Computed values

| Formula | Symmetry | System | Theory | Theoretical lowest direct bandgap [eV] | experimental value |
|---|---|---|---|---|---|
| trigonal Cs$_{4}$RhAuC$_{4}$ | P$\bar{3}$m1 | - | HSE06@PBE | 1.603 | - |
| lonsdaleite Si | - | - | DFT-HSE06 | 1.810 | Si (Fd-3m): smallest direct gap 3.4 eV (300 K) |
| Li3N | P6/mmm | -1% biaxial strain in the (0001) plane | GW (G0W0 from PBE) | 1.972 | - |
| rhombohedral In$_{4}$GaAl$_{2}$P$_{7}$ | R3m | -1% axial strain in the [0001] direction | DFT-PBE | 0.984 | - |
| monoclinic K$_{4}$AgAuBiSb | Cm | - | HSE06@PBE | 1.751 | - |
| zinc-blende GaN | F$\bar{4}$3m | - | GW (G0W0 from LDA) | 3.068 | band gap 3.3 eV (cubic) |
| orthorhombic BaPbPI | Pmm2 | - | DFT-HSE06 | 1.465 | - |
| orthorhombic Ga$_{4}$P$_{3}$As | Amm2 | - | DFT-PBEsol | 1.254 | - |
| InGa2AlO6 | R3 | +0.5% biaxial strain in the (0001) plane | PBE0@PBE | 4.749 | - |
| monoclinic Ga$_{3}$AlAs$_{3}$Sb | Cm | +0.8% axial strain in the [001] direction | HSE06@PBE | 0.988 | - |
| AlTaO4 | P-4m2 | on the lattice of ScTaO4 | optB88-vdW | 2.621 | - |
| Na3As-type Na$_{3}$Sb | - | - | DFT (LDA) | 0.509 | band gap 1.1 eV (hexagonal, Na3As type, n-type) |